C4H12I4N2 (No. 2), under 3 GPa pressure; GW (G₀W₀@r2SCAN); theoretical smallest direct gap: 3.587 eV